Sr2PaF11 [Ibam] by HSE06, on the structure from r²SCAN, of the electrons alone, at long wavelengths → n (HSE06) 1.444, optical birefringence from the HSE06 hybrid functional 0.158
ordered Ga0.5Al0.5N [P3m1] by HSE06, on the structure from r²SCAN, of the electrons alone, at long wavelengths → n (HSE06) 2.147, optical birefringence from the HSE06 hybrid functional 0.033
Cr2TiO8 [C2/m] by HSE06, on the structure from r²SCAN+rVV10, of the electrons alone, at long wavelengths → n (HSE06) 2.203, optical birefringence from the HSE06 hybrid functional 0.310